Q: What does LDA give for Pb2SnI6 [R-3m]?
A: The hole mass (harmonic mean over directions) is 1.288 m_e, the shear modulus (Hill average) is 8.41 GPa, the Young's modulus (Hill average) is 21.68 GPa, the elastic constant C11 is 32.21 GPa and the elastic constant C12 is 11.71 GPa.

Q: What does optPBE-vdW give for BiLi₂NbO₆ [R3̄]?
A: The hole mass (harmonic mean over directions) is 2.237 m_e.

Q: What does TASK give for LiScAuTl [F-43m]?
A: The hole mass (harmonic mean over directions) is 0.311 m_e.

Q: What does HLE17 give for NaBO2 [I-42d] (remark: doubtful)?
A: The hole mass (harmonic mean over directions) is 2.057 m_e.

Q: What does PBEsol give for AlCuF₆ [R3̄] (remark: doubtful: two programs disagree under PBEsol)?
A: The hole mass (harmonic mean over directions) is 4.500 m_e.

Task: estimate the SCAN result for CdCsNaS₄Sn [I4̄].
Answer: hole mass (harmonic mean over directions) 1.108 m_e

Task: estimate the LAK result for AlAsHgSeTe₃ [P1] (remark: doubtful).
Answer: hole mass (harmonic mean over directions) 0.898 m_e

Task: estimate the r2SCAN+D4 result for F₆H₃KNa₂ [C2/m] (remark: doubtful).
Answer: hole mass (harmonic mean over directions) 2.914 m_e